Calculations on the (110) surface plane of Sr<sub>4</sub>Mg<sub>3</sub>Al in P4/mmm (8.6 Å thin film) with DFT (PBEsol) (remark: doubtful) yield a density of states within about 0.2 eV of the Fermi level of 1.101 states/eV per atom. Calculations on the (100) surface plane of YCoRuGe<sub>2</sub> in I-4m2 (4.0 Å thin film) with rMGGAC yield a density of states within about 0.2 eV of the Fermi level of 0.349 states/eV per atom and a spin polarisation near the Fermi level of -14.91 %. Calculations on Ta<sub>3</sub>W<sub>2</sub>Mo in P2/m with HSE06 hybrid DFT yield a density of states within about 0.2 eV of the Fermi level of 0.612 states/eV per atom. Calculations on the (110) surface plane of RhInBi in F-43m (20.5 Å thin film) with DFT (PBEsol) yield a density of states within about 0.2 eV of the Fermi level of 0.486 states/eV per atom. With r2SCAN meta-GGA, we obtain for Ba<sub>4</sub>SrAu<sub>5</sub> in P4/mmm a density of states within about 0.2 eV of the Fermi level of 0.743 states/eV per atom. With DFT-LDA, we obtain for FeRhPd in P4/nmm a density of states within about 0.2 eV of the Fermi level of 1.100 states/eV per atom, a spin polarisation near the Fermi level of 2.30 % and a largest spin moment on one atom of 2.741 μB. Calculations on the (110) surface plane of MgZrPdZn in F-43m (13.7 Å thin film) with r2SCAN meta-GGA yield a density of states within about 0.2 eV of the Fermi level of 0.553 states/eV per atom. Calculations on the (11-20) surface plane of IrB in P-6m2 (10.6 Å thin film) with r2SCAN meta-GGA yield a density of states within about 0.2 eV of the Fermi level of 0.433 states/eV per atom. Calculations on the (110) surface of TiNbMnRu in P4mm (15.0 Å film) with DFT (PBEsol) yield a density of states within about 0.2 eV of the Fermi level of 0.589 states/eV per atom. Calculations on AgIn<sub>4</sub> in I4/m with r2SCAN meta-GGA yield a density of states within about 0.2 eV of the Fermi level of 0.434 states/eV per atom. With DFT (PBEsol), we obtain for PdNi<sub>2</sub>Zn<sub>3</sub> in P4/mmm a density of states within about 0.2 eV of the Fermi level of 0.313 states/eV per atom, a shear modulus (Hill average) of 66.83 GPa, a Young's modulus (Hill average) of 177.3 GPa, an elastic constant C11 of 251.9 GPa, an elastic constant C12 of 109.7 GPa and an elastic constant C13 of 155.3 GPa. Calculations on a slab cut parallel to the (001) plane of Zr<sub>3</sub>As<sub>2</sub> (thickness t ≈ 10 Å) with HSEsol yield a density of states within about 0.2 eV of the Fermi level of 0.506 states/eV per atom.